We ran PBE+D3(BJ) on WMo3S6Se2 (Cm, monoclinic) (+4.5% biaxial strain in the (100) plane) (remark: doubtful: the gap is so narrow that the bands may be inverted) and found that its orientationally averaged effective hole mass (harmonic average) is 0.611 m₀.

When LaYPt4Ge4 (P4mm, tetragonal) (on the lattice of LaYPt4Si4) is calculated with r2SCAN, the Fermi-level density of states is 0.513 states/eV per atom.